Calculated properties

We ran r²SCAN+rVV10 on N1 Nb2 P1 [P63/mmc, no. 194] and found that its formation enthalpy is -1.04 eV/atom.
When Ca1 Co4 Sc1 Si4 [P4/mmm, no. 123] is calculated with r²SCAN, the formation enthalpy is -0.63 eV/atom.
When F4 K1 Lu1 [Cmcm, no. 63] is calculated with r²SCAN, the formation enthalpy is -3.91 eV/atom.
When Zr2SnB2 [P-6m2] is calculated with PBEsol, the formation enthalpy is -0.90 eV/atom.